Computed values

According to LAK on r2SCAN geometries, a Ga atom (bonded to 4 O; 2.54 Å from the defect) at interstitial H (charge +1; as a hydroxyl; nearest metals Ga at 2.5 Å, Ga at 2.5 Å, In at 2.7 Å, In at 2.7 Å and In at 3.0 Å) in amorphous InGaZnO4 (cooled at 3 K/ps) (remark: such values missed their lab check; a learned potential made the glass) has a quadrupole coupling C_Q of ⁷¹Ga of 21.4 MHz.

According to HSE06 on r2SCAN geometries, a Ga atom (bonded to 5 O; 3.64 Å from the defect) at an O vacancy (charge 0; the missing O was bonded to 3 Ga; nearest metals Ga at 1.4 Å, Ga at 1.6 Å, Ga at 3.3 Å, Zn at 3.3 Å and Zn at 3.3 Å) in amorphous In-Ga-Zn oxide (In:Ga:Zn = 1:3:2) (remark: such values missed their lab check; a learned potential made the glass) has a quadrupole coupling C_Q of ⁷¹Ga of -18.4 MHz.

According to HSE06 on r2SCAN geometries, a Ga atom (bonded to 4 O; 3.73 Å from the defect) at interstitial H (charge +1; as a hydroxyl; nearest metals Ga at 2.5 Å, Ga at 2.6 Å, In at 2.7 Å, Ga at 2.7 Å and In at 2.9 Å) in amorphous In-Ga mixed oxide with a molar In-to-Ga ratio of 1:2 (remark: such values missed their lab check; a learned potential made the glass; includes a lasting rearrangement of the glass) has a quadrupole coupling C_Q of ⁷¹Ga of 20.2 MHz.

At the LAK on r2SCAN geometries level, a Ga atom (bonded to 5 O; 3.48 Å from the defect) at an O vacancy holding one H (charge +1; as H on metal; the missing O was bonded to 2 In and 2 Ga; nearest metals In at 2.2 Å, Ga at 2.4 Å, Ga at 2.4 Å, In at 2.8 Å and Ga at 3.4 Å) in amorphous In-Ga mixed oxide with a molar In-to-Ga ratio of 1:1 (remark: such values missed their lab check; a learned potential made the glass) shows a quadrupole coupling C_Q of ⁷¹Ga of 28.3 MHz.

At the r2SCAN level, a Ga atom (bonded to 4 O at 1.83 to 1.89 Å) in a-InGaZnO (In:Ga:Zn = 2:2:1) (quenched sample no. 6, free of defects) (remark: such values missed their lab check; a learned potential made the glass) shows a quadrupole coupling C_Q of ⁷¹Ga of -11.6 MHz and a field-gradient asymmetry η of 0.52.

According to LAK on r2SCAN geometries, a Ga atom (with a share of the trapped electrons; neighbours O at 1.87, 1.92 and 2.12 Å; nearest metal In at 2.72 Å; 1.56 Å from the defect) at an O vacancy holding one H (charge -1; as H on metal; the missing O was bonded to 3 In and 1 Ga; nearest metals Ga at 1.6 Å, In at 2.2 Å, In at 2.4 Å, In at 2.5 Å and Ga at 3.4 Å) in a-InGaZnO (In:Ga:Zn = 2:1:2) (remark: such values missed their lab check; a learned potential made the glass; it may ionize in a larger cell; metals trap two of the electrons, and in HSE06 such forms are almost never as stable as charge +1; includes a lasting rearrangement of the glass) has a quadrupole coupling C_Q of ⁷¹Ga of 29.7 MHz and a field-gradient asymmetry η of 0.88.

At the r2SCAN level, a Ga atom (bonded to 4 O at 1.83 to 1.88 Å) in a-InGaZnO (In:Ga:Zn = 2:1:1) (quenched sample no. 2, free of defects) (remark: such values missed their lab check; a learned potential made the glass) shows a quadrupole coupling C_Q of ⁷¹Ga of 11.0 MHz and a field-gradient asymmetry η of 0.69.

At the r2SCAN with semicore states level, a Ga atom (bonded to 5 O at 1.87 to 2.15 Å) in a-InGaZnO (In:Ga:Zn = 1:1:2) (quenched sample no. 4, free of defects) (remark: such values missed their lab check; a learned potential made the glass) shows a quadrupole coupling C_Q of ⁷¹Ga of -13.7 MHz.

At the HSE06 on r2SCAN geometries level, a Ga atom (bonded to 4 O; 3.32 Å from the defect) at an O vacancy holding one H (charge +1; as H on metal; the missing O was bonded to 2 In and 1 Ga; nearest metals Ga at 1.6 Å, In at 2.2 Å, In at 2.6 Å, In at 3.2 Å and In at 3.6 Å) in a-InGaZnO (In:Ga:Zn = 3:1:1) (remark: such values missed their lab check; a learned potential made the glass; the sign means little, as η is near 1) shows a quadrupole coupling C_Q of ⁷¹Ga of -13.9 MHz.

At the r2SCAN level, a Ga atom (bonded to 5 O; 2.43 Å from the defect) at interstitial H (charge +1; as a hydroxyl; nearest metals Ga at 2.4 Å, Ga at 2.4 Å, Zn at 2.4 Å, Ga at 2.7 Å and Zn at 2.8 Å) in a-InGaZnO (In:Ga:Zn = 1:2:1) (remark: such values missed their lab check; a learned potential made the glass) shows a quadrupole coupling C_Q of ⁷¹Ga of 14.1 MHz and a field-gradient asymmetry η of 0.63.

At the r2SCAN level, a Ga atom (bonded to 4 O; 2.70 Å from the defect) at interstitial H (charge -1; as a hydroxyl; nearest metals Ga at 2.4 Å, Ga at 2.7 Å, Ga at 2.8 Å, Ga at 2.9 Å and Ga at 3.1 Å) in amorphous Ga2O3 (remark: such values missed their lab check; a learned potential made the glass; metals trap two of the electrons, and in HSE06 such forms are almost never as stable as charge +1; the sign means little, as η is near 1) shows a quadrupole coupling C_Q of ⁷¹Ga of -29.0 MHz and a field-gradient asymmetry η of 0.97.

According to LAK on r2SCAN geometries, a Ga atom (bonded to 5 O; 3.88 Å from the defect) at interstitial H (charge -1; as H on metal; nearest metals Ga at 1.7 Å, In at 2.0 Å, Ga at 3.1 Å, Ga at 3.2 Å and Ga at 3.2 Å) in amorphous In-Ga oxide (In:Ga = 1:5) (remark: such values missed their lab check; a learned potential made the glass; usually not the lowest form at this charge; includes a lasting rearrangement of the glass) has a quadrupole coupling C_Q of ⁷¹Ga of 21.1 MHz.

At the LAK on r2SCAN geometries level, a Ga atom (bonded to 4 O; 3.07 Å from the defect) at interstitial H (charge -1; as H on metal; nearest metals Ga at 1.7 Å, Ga at 2.0 Å, Ga at 2.5 Å, Zn at 2.9 Å and Ga at 3.1 Å) in amorphous Ga-Zn oxide (Ga:Zn = 5:1) (remark: such values missed their lab check; a learned potential made the glass; usually not the lowest form at this charge) shows a quadrupole coupling C_Q of ⁷¹Ga of 26.8 MHz.

At the HSE06 on r2SCAN geometries level, a Ga atom (bonded to 5 O; 3.97 Å from the defect) at an O vacancy holding two H (charge 0; as two H on metals; the missing O was bonded to 1 In and 2 Ga; nearest metals Ga at 1.8 Å, In at 2.1 Å, Ga at 2.5 Å, Zn at 3.3 Å and Ga at 3.4 Å) in a-InGaZnO (In:Ga:Zn = 2:3:1) (remark: such values missed their lab check; a learned potential made the glass) shows a quadrupole coupling C_Q of ⁷¹Ga of 16.0 MHz.